Simulation summary

r²SCAN+rVV10 gives Hg2In5Te2 [Cmce] a ΔEf of -0.12 eV per atom.

r2SCAN predicts that BaMn2As2 [I4/mmm] has an atomic volume of 23.4 Å3/atom.

r2SCAN gives the infinite-layer SrFeO2 (112) surface a specific surface energy of 0.89 J/m2.

perturbation theory (r²SCAN) predicts that Cd2ZnSe3 [Cmc21] (temperature: 900, bands: hse06, carriers: electrons, doping: 19) has an ion-clamped dielectric constant passed to AMSET of 6.4.

r²SCAN+U predicts that tetragonal spinel manganese(II,III) oxide has a noncollinear stabilization energy relative to the most stable collinear configuration of 0.0 meV per magnetic atom, an energy lowering due to spin noncollinearity with the structure frozen of 0.0 meV per magnetic atom, an energy lowering from the most stable planar or collinear to a non-coplanar spin structure of 0.0 meV per magnetic atom, an energy gain of the lowest magnetic state found (collinear or noncollinear) over the trial's own order of 0.0 meV per magnetic atom, a net magnetic moment per magnetic atom with unconstrained spin directions of 0.00 μ_B and a magnetisation with non-collinear order allowed of 0.00 T.

phonons alone in r²SCAN, at 300 K gives Sc2InO [Cmcm] an electronic mean free path ℓ at T = 300 K from r²SCAN, with any spin–orbit coupling correction included of 6.0 nm and a phonon-limited electrical resistivity at 300 K of 45.99 μΩ·cm.

r²SCAN+rVV10 predicts that AgZnGaSe3 [Cm] has a BTE-calculated LTC along the a axis at 300 K using r2SCAN of 1.65 W/m-K, a component of the lattice thermal conductivity tensor along b at 300 K (DFT-r2SCAN, BTE) of 2.34 W/m-K, a lattice thermal conductivity along [001] at 300 K obtained by solving the BTE with r2SCAN force constants of 1.47 W/m-K, a mean free path above which phonons carry half of the heat at 300 K (Boltzmann transport, r²SCAN) of 19.3 nm, an isotopically pure average lattice thermal conductivity at 300 K (r2SCAN, BTE) of 1.86 W/m-K and a relative weight of four-phonon processes in the scattering of heat-conducting phonons at 300 K (r2SCAN Boltzmann transport) of 33.6 %.

r2SCAN gives the La2NiRhO6 (110) surface [P21/c] a specific surface energy of 1.53 J/m2.